{"compound": "amorphous Ga-Zn-O with Ga:Zn = 2:1", "system": "O atom (of a hydroxyl; neighbours Ga at 1.95 Å (which has 5 O), Zn at 2.10 Å (4 O), Zn at 2.10 Å (5 O); H at 1.000 Å; 1.0 Å from the defect) at interstitial H (charge +1; as a hydroxyl; nearest metals Ga at 2.4 Å, Zn at 2.5 Å, Zn at 2.5 Å, Ga at 2.7 Å and Ga at 2.8 Å)", "method": "r2SCAN", "remark": "such values missed their lab check; a learned potential made the glass", "C_Q (e²qQ/h) of ¹⁷O [MHz]": -4.22, "quadrupole asymmetry parameter η": 0.67}
{"compound": "gaseous GeCp2", "method": "ωB97M-V//PBE0-D3(BJ)", "spin multiplicity of the lowest-energy spin state": 1}
{"compound": "interstitial Y atom in amorphous hydrogenated silicon nitride, a-SiN:H, containing 20 at.% H", "system": "q = +1, mean over supercells", "method": "r2SCAN", "remark": "the glass is a bond-switching model", "Bader charge of Y at the transition state of migration [e]": 2.13, "N↑ − N↓ at the saddle point of migration [Bohr magnetons]": 0, "Y nearest-neighbor distance at the top of the migration barrier [angstrom]": 2.16, "host strain energy at the saddle point of the hop [eV]": 7.12}
{"compound": "Cu4MgY", "space_group": "F-43m, #216", "method": "r2SCAN", "unit-cell parameter a [angstrom]": 7.1682}
{"compound": "bare Cu(111) surface", "system": "reaction [C6H6N]* + SiH2I2 → I* + [C6H6N]SiH2I at a full inhibitor layer of aniline (bound by aniline → C6H6N* + ½ H2; 5.4 per nm²), supercell area 1.48 nm², p_gas = 10 Pa", "method": "transition-state theory on optB88-vdW//r2SCAN+rVV10", "remark": "not checked against measurements; a lower path may exist; from a constrained structure, not a true saddle; with estimated vibrations", "log10 of the surface reaction rate constant relative to the adsorbed state, k in s⁻¹, T = 400 °C": -22.3}
{"compound": "Al(CH3)2Cp adsorbed on Al-terminated γ-TiAl(110)", "method": "optB88-vdW//rev-vdW-DF2", "remark": "the same calculation in rev-vdW-DF2 missed its lab check; some starts fell apart, so it may be short-lived", "formation energy (against Al(CH3)2Cp(g)) [eV]": -1.10, "formation energy w.r.t. Al(s) + CH4(g) + H2(g) [eV]": 5.75}
{"compound": "wurtzite Al0.75Sc0.25N with Y on 2.08% of the cation sites", "system": "stress-free, one quasi-random Al35Sc12YN48 cell, single domain", "method": "r2SCAN", "remark": "not checked against measurements", "second-order elastic constant C11 [GPa]": 322, "second-order elastic constant C12 [GPa]": 144, "second-order elastic constant C13 [GPa]": 127, "second-order elastic constant C33 [GPa]": 247, "second-order elastic constant C44 [GPa]": 102}
{"compound": "wurtzite ZnO with germanium substituted on 4.17% of cation sites and a compensating cation-vacancy concentration of 4.17% of cation sites", "system": "zero stress, single Zn44Ge2O48 SQS, monodomain state", "method": "r2SCAN+rVV10", "frozen-ion piezoelectric constant e33 [C/m²]": -0.64, "e33^int [C/m²]": 1.96, "elastic stiffness coefficient C33, clamped-ion contribution [GPa]": 309}
{"compound": "a-In–Ga–Zn–O with cation ratio In:Ga:Zn = 4:2:3", "system": "Ga atom (with a share of the trapped electrons; neighbours O at 1.91, 1.95, 1.95 and 2.03 Å; nearest metal Ga at 2.77 Å; 1.9 Å from the defect) at an O vacancy (charge 0; the missing O was bonded to 2 In and 2 Ga; nearest metals Ga at 1.5 Å, Ga at 1.9 Å, In at 2.4 Å, In at 2.5 Å and Zn at 3.5 Å)", "method": "r2SCAN", "remark": "a learned potential made the glass; it may ionize in a larger cell", "defect-induced increase in the s-electron population of the atom's sphere": 0.06}
{"compound": "isolated slab with 6 metal-atom layers built from bulk P42/nmc HfO2 in the (001) orientation", "system": "indices based on a 3.6 × 3.6 × 5.2 Å unit cell, Cl substituted for 1 O per 25 Å² on each face, 2 Cl per O removed", "method": "r2SCAN+rVV10", "remark": "not checked against measurements; the film left that phase as it relaxed, and what it became depends on the search", "mean bond length of Cl bound to 1 cation (at the face with the higher vacuum level) [Å]": 2.39, "mean Bader charge of Cl bound to 1 cation (at the face with the higher vacuum level) [e]": -0.59, "average M–Cl_3c bond length at the higher-vacuum-level surface [angstrom]": 2.63, "average Bader charge of 3-fold cation-coordinated chlorine at the higher-vacuum-level surface [e]": -0.66, "average M–O_2c bond length at the higher-vacuum-level surface [angstrom]": 1.92, "average Bader charge of 2-fold cation-coordinated oxygen at the higher-vacuum-level surface [e]": -1.16}
{"compound": "reaction cyclo[CH2CH2CH2CH2CH2]* → cyclo[CH2CH2CH2CH2CH]* + H* on Mo/N-terminated β-Mo2N(001)", "method": "harmonic transition-state theory on RPBE//rev-vdW-DF2", "log10 of the reverse rate constant in s⁻¹ at 300 °C, per site at unit coverages": 7.1, "log10 of the fraction of gas-phase collisions with the surface that lead to reaction at 300 °C": -13.3}
{"compound": "ruthenium aluminide", "space_group": "Pm-3m, #221", "system": "unsupported nanowire of diameter 0.98 nm with its axis along [110], made, 24 atoms per unit cell, composition Al12Ru12", "method": "PBEsol on rescaled r2SCAN geometries", "highest atom-resolved magnetic moment [Bohr magnetons]": 0.61, "lowest signed atom-resolved magnetic moment (positive along the largest moment) [Bohr magnetons]": -0.01, "signed sum of atomic magnetic moments in the 24-atom cell [Bohr magnetons]": 3.78}
{"compound": "gallium nitride", "system": "fluorine–vacancy defect pair (F(N)–v(Ga)), charge +2, spin 3/2, about Cs symmetry, nucleus: Ga with 4 N at 1.93 to 1.94 Å, 1.93 Å from the atom with the most spin, mean of 2 alike, the lower in isotropic coupling's size of 2 such", "method": "r2SCAN on HSE06 geometries", "remark": "a state with opposed spins is lower; the ground state is unsure; the isotropic part lacks core polarization; in a test radical the isotropic part was over 25% off the all-electron value", "A_iso(⁶⁹Ga) [MHz]": -37.1, "dipolar hyperfine coupling T(⁶⁹Ga) (A∥ = A_iso + 2T) [MHz]": -0.32}
{"compound": "Fe2P-type palladium silicide", "system": "after r2SCAN structural relaxation", "method": "r2SCAN + spin-orbit coupling", "vF (Fermi-surface average) [×10⁵ m/s]": 7.62}
{"compound": "pristine Co(0001)", "system": "Cl atom (in Cl2Si; bonded to Si) of reacted Si2Cl6 (split into Cl3Si2 (on Co) and 3 × Cl (on Co)), θ = 1.19 nm⁻²", "method": "r2SCAN ΔSCF on r2SCAN+rVV10 geometries", "remark": "not checked against measurements; other products may be lower", "chemical shift of the chlorine 2p3/2 binding energy relative to chlorine bonded to silicon in Si2Cl6 vapour, corrected by adding the work function of the adsorbate-free surface [eV]": -2.51, "Cl 2p3/2 initial-state shift vs. Si-bound Cl in Si2Cl6(g), adsorbate-free surface work function added [eV]": -0.29, "Cl 2p3/2 core-level shift minus its initial-state part, both relative to Cl bonded to Si in gas-phase Si2Cl6 and with the adsorbate-free surface work function added [eV]": -2.22}
{"compound": "Si–O bond cleavage in Si(OSiH3)3-OH (SiO2 cluster model) by HF with acetic acid in aqueous solution", "system": "3 additional explicit water molecules, 1 M preassociated etchant, associative pathway", "method": "PBE0-D3(BJ)/SMD//B3LYP-D4", "remark": "this method missed its lab check; in ωB97M-V/SMD it lies below a neighboring minimum, so is no barrier from that side", "relative Gibbs energy of TS2 (hydrogen transfer, 25 °C, separated reactants as zero) [kJ/mol]": 40.5}
{"compound": "gas-phase reaction Al(N(CH3)2)2(iPr-amd) → Al(CH3CH(CH2)NC(CH3)NCH(CH3)CH3)(N(CH3)2) + HN(CH3)2", "system": "iPr-amd: N,N'-diisopropylacetamidinate", "method": "PBE0-D3(BJ)", "remark": "not checked against measurements", "ΔHr(T = 298 K) [kJ/mol]": 210.2, "entropy of reaction at 298 K and 1 bar [J/(mol K)]": 159}
{"compound": "β-Si3N4(0001) covered with NH2 (6.0 nm⁻²) and NH (6.0 nm⁻²)", "system": "band of the scissor of NH2 bonded to Si (2 modes per cell) at the reacting site after the step N-H* + HfCp(NMe2)3 → N-Hf(C5H5)(NMe2)2* + HNMe2, in-plane cell area of 1.5 nm²", "method": "r2SCAN+rVV10", "remark": "not checked against measurements; the product may have lower forms", "integrated IR absorption intensity per cell, polarised along the surface normal [km/mol]": 26}
{"compound": "interstitial H in the subsurface of Al/Sc-terminated Al3Sc(111)", "system": "1.1 H atoms/nm², lowest-energy site within 2.15 Å below the surface", "method": "BEEF-vdW on rescaled rev-vdW-DF2 geometries", "remark": "the same calculation in rev-vdW-DF2 missed its lab check on pure metals", "hydrogen absorption energy E_abs referenced to gas-phase 1/2 H2 (negative values are exothermic) [eV]": 0.36, "ΔE relative to on-surface H [eV]": 0.70}
{"compound": "AlN(0001) slab with its topmost Al atoms present as 75% Al–OH and 25% Al–H2O", "system": "band of the O-H stretch of OH bonded to Al (2 modes per cell), in-plane cell area of 1.0 nm²", "method": "PBEsol", "remark": "not checked against measurements; the slab has an unscreened polarization field; rough, from few k-points", "infrared intensity per cell, sum of the two in-plane polarizations [km/mol]": 120}
{"compound": "bare TiN(100) surface versus an amorphous SiO2 surface with 4.1 OH per nm²", "system": "initial uptake of bis(cyclopentadienyl)ruthenium after the inhibitor butanal (100 Pa; a full layer wherever it stays), precursor pressure of 10 Pa", "method": "transition-state theory on r2SCAN+rVV10 (no better than guessing on published processes)", "remark": "this method missed its lab check on sticking probabilities; first steps on ideal surfaces, not a film's selectivity; one patch of a glass that a learned potential made; the limits are for a further step that takes 1 s or no time; the slab has a lower form; this approach missed its lab check on selectivity; uptake on TiN(100) is rough", "log₁₀ of uptake rate on TiN(100) over SiO2 (lower limit, 150 °C)": -33.0, "log₁₀ of uptake rate on TiN(100) over SiO2 (lower limit, 250 °C)": -29.9, "log₁₀ of uptake rate on TiN(100) over SiO2 (lower limit, 350 °C)": -27.7, "log10 of the TiN(100)/SiO2 uptake rate ratio, upper limit, at 150 °C": -21.5, "log10 of the TiN(100)/SiO2 uptake rate ratio, upper limit, at 250 °C": -18.2, "log10 of the TiN(100)/SiO2 uptake rate ratio, upper limit, at 350 °C": -15.9}
{"compound": "first transition state for Si-N bond cleavage in the silicon nitride cluster model Si(NH2)2F-NHSiH3 by H3PO4 in water", "system": "4 further explicit waters, etchant at 1 mol/L, associative path; at this point: Si-O forms", "method": "B3LYP-D4/C-PCM", "Si–N distance to the leaving group [angstrom]": 1.685, "unsigned wavenumber of the imaginary mode [cm-1]": 54, "length of the partially formed Si-O bond [angstrom]": 2.888, "∠(forming bond, bond to LG) [deg]": 72}
{"compound": "a 6-atom Cu cluster on bare InP(110)", "system": "lowest form found, unreacted with the surface", "method": "rev-vdW-DF2", "remark": "the same calculation in r2SCAN+rVV10 missed its lab check; an atom lies within the surface; may include a change of the surface itself; includes the cost of raising sunken adatoms to the surface; rests on an intact structure that is metastable against reacting with the surface", "binding energy per atom relative to isolated adatoms (positive = bound) [eV]": 0.56, "E_(N−1) + E1 − EN (adsorbed clusters and isolated adatom) [eV]": 0.68}
{"compound": "Ge(100)-(2×1), with one H on each dimer atom", "system": "ordered monolayer of the alkene C20H40 (Ge-H* + R-CH=CH2 → Ge-CH2CH2R*, R = octadecyl), 3.13 molecules per nm², 1 per cell", "method": "rev-vdW-DF2", "tail gauche bond count [per cell]": 0, "mean molecule–substrate bond count [per molecule]": 1, "bond distance between the adsorbate C and the surface Ge [angstrom]": 2.00}
{"compound": "aluminum arsenide", "system": "arsenic-on-aluminum antisite (As(Al)), lowest-energy configuration for each charge state", "method": "DD-r2SCAN", "remark": "not checked against measurements", "defect relaxation volume in charge state +1 at EF = E_VBM [Å3]": 5.4, "relaxation volume for q = +1, EF at the CBM [Å3]": 2.5, "dE_f/dε_∥ ((001) biaxial strain, tension positive, charge state +1, EF = E_VBM) [meV/%]": -28, "formation energy strain slope, uniaxial tension ∥ [110], q = +1, EF − E_VBM = 0 [meV/%]": -14}
{"compound": "OH-terminated amorphous TiO2 (4.1 OH nm⁻²)", "system": "reaction O-H* + RuCpEt(CO)2 → O-RuEt(CO)2* + CpH (RuCpEt(CO)2 = dicarbonyl(cyclopentadienyl)(ethyl)ruthenium), supercell area 1.46 nm², p_gas = 10 Pa", "method": "transition-state theory on HSE06-D3(BJ)//r2SCAN+rVV10", "remark": "r2SCAN+rVV10 missed its lab check on sticking probabilities; a higher saddle may lie on the way; one patch of a glass that a learned potential made; with estimated vibrations", "log10 of the surface reaction rate constant relative to the adsorbed state, k in s⁻¹, T = 250 °C": -0.1}
{"compound": "low-density a-InGaZnO4 model with ρ = 5.24 g·cm⁻³", "system": "Ga atom (with a share of the trapped electrons; neighbours O at 1.84, 1.86 and 2.02 Å; nearest metal In at 2.64 Å; 1.48 Å from the defect) at an O vacancy (charge 0; the missing O was bonded to 1 In, 1 Ga and 2 Zn; nearest metals Ga at 1.5 Å, In at 1.9 Å, Zn at 2.4 Å, Zn at 2.5 Å and Zn at 3.6 Å)", "method": "HSE06 ΔSCF on r2SCAN geometries", "remark": "not checked against measurements; a learned potential made the glass", "Ga 2p XPS binding energy shift vs. the mean over Ga atoms in the defect-free film [eV]": 0.16}
{"compound": "AsClBr⁺ → Br⁺ + AsCl in the gas phase", "method": "ωB97M-V//ωB97X-D3(BJ)", "remark": "not checked against measurements", "dissociation energy at 0 K [eV]": 5.75}
{"compound": "α-cristobalite SiO2(101) with 4.9 Q³ silanols/nm²", "system": "surface O atom (bonded to H and Si, and to Hf of the adsorbate; level with the adsorbate-free surface's top heavy atom) beside the adsorbed product of the step O-Hf(NEtMe)3* + H → O-Hf(NEtMe)2(NMeCHMe)* + H2 (earlier: Hf(NEtMe)4 binds at O-H and loses NEtMe as HNEtMe), θ = 0.61 nm⁻²", "method": "PBEsol ΔSCF on r2SCAN+rVV10 geometries", "remark": "its lab check passed, but had no case like this; the product may have lower forms; less sure, as electrons probably drifted into a level that the hole pulls down", "O 1s core-electron binding energy (CEBE) from the adsorbate-free substrate's vacuum level on a scale anchored to one measured line [eV]": 538.88, "ΔBE(O 1s) vs. the substrate peak [eV]": 0.94}
{"compound": "the gas-phase dissociation PdH⁻ → Pd⁻ + H", "method": "ωB97M-V//ωB97X-D3(BJ)", "remark": "not checked against measurements", "dissociation energy at 0 K [eV]": 2.95}
{"compound": "electron-induced dipolar dissociation of gaseous NiOI into O⁻ and NiI⁺", "method": "ωB97M-V//ωB97X-D3(BJ)", "remark": "not checked against measurements; unsure, as CCSD(T) disagrees; a ground state's spin is unsure", "thermodynamic threshold energy at 0 K [eV]": 10.08}
{"compound": "vapor-phase elimination of atomic F from CF3 to give CF2", "method": "r2SCAN-D4//ωB97X-D3(BJ)", "remark": "not checked against measurements", "bond cleavage energy at 0 K [eV]": 3.97}